DFT results

DFT-LDA gives Ge substituting for Al in Al2Te5 [C2/m] (1 in 10) (remark: doubtful) a total spin magnetic moment of the cell of 0.412 μ_B and a largest atomic spin magnetic moment of 0.097 μ_B. PET-MAD-S 1.6 (machine-learned potential) gives Ag2SbS3 [Imm2] a wavenumber of the lowest-lying optical phonon at the Brillouin zone centre (negative if imaginary) of 39.79 cm-1. HSEsol predicts that Cd₆HgS₄Se₃ [No. 160] has a theoretical largest energy gap near the Fermi level of 1.215 eV and a theoretical HOMO-LUMO gap of 1.215 eV. DFT (PBEsol) predicts that the (010) surface plane of Ga₂AlB₂As₅ [No. 8] (film thickness 3.7 Å) has an E_vac − E_CBM of 4.2 eV. r2SCAN+rVV10 gives a neutral Cd-on-Zn antisite defect (next to 2 S and 2 Se) in Cd₃Zn₃S₄Se₂ [No. 115] (24-atom host supercell, chemical potentials taken from the elemental phases) (remark: doubtful: it includes the strain energy of another functional's geometry) a defect formation enthalpy ΔHf of 0.3 eV. r2SCAN+SOC predicts that Pt₂CuGa [No. 139] has a mean density of states in a window of roughly ±0.4 eV centred on EF of 0.258 states/eV per atom. DFT (PBEsol) predicts that a neutral vacant S site (site 2 of 3) in FeMn₂S₄ [No. 8] (28-atom host supercell, chemical potentials taken from the elemental phases) has a defect formation enthalpy ΔHf of 2.7 eV. DFT (PBEsol) predicts that CaPb₃O₂Po₂ [No. 74] has a volume of 26 Å3/atom. DFT-LDA gives the (010) surface plane of Ti₃Se [No. 63] (film thickness 9.4 Å) a work function of 4.1 eV. SCAN+rVV10 gives a neutral vacant Sb site (site 1 of 3) in ScSb₃Se₆ [No. 8] (cell size N_atoms = 30) (remark: doubtful: the moment doesn't fit the electron count, so bands are partly filled on this k-mesh) a total spin magnetic moment of the cell of 0.883 μ_B and a largest atomic spin magnetic moment of 0.086 μ_B. HSE06 hybrid DFT gives an As dopant on an Ir site in CuAu-type NbIr (1/16 substitution) a mean density of states in a window of roughly ±0.4 eV centred on EF of 0.575 states/eV per atom. PET-OMat-S (machine-learned potential) predicts that Sr4FeCo3N8 [Cm] has a polycrystalline shear modulus in the Voigt-Reuss-Hill approximation of 28.78 GPa, a Young's modulus (Voigt–Reuss–Hill average) of 78.04 GPa, a Γ-point frequency of the computational cell's topmost phonon branch of 814.8 cm-1, a ΔH_mix relative to SrFeN₂ (Cmce) and SrCoN₂ (Cmce) of -7.511 meV per atom, an isotropic Poisson ratio (VRH) of 0.356 and a polycrystalline longitudinal elastic wave velocity vl of 5.020 km/s. r2SCAN+D3(BJ)+SOC predicts that HgZnS₂ [No. 31] (remark: doubtful) has a harmonic average of the effective mass of holes over crystal directions of 0.303 m₀. HSE12 gives BaSrSnO4 [Cmcm] a theoretical band gap of 4.9 eV. r2SCAN meta-GGA predicts that Ti₅Mo [No. 2] has a lattice parameter a of 2.871 Å, a lattice parameter b of 5.425 Å and a c-axis length of 6.926 Å. DFT (PBEsol) predicts that the (110) surface plane of Sr₂AgGa [No. 123] (film thickness 5.4 Å) (remark: doubtful) has a mean density of states in a window of roughly ±0.2 eV centred on EF of 0.485 states/eV per atom.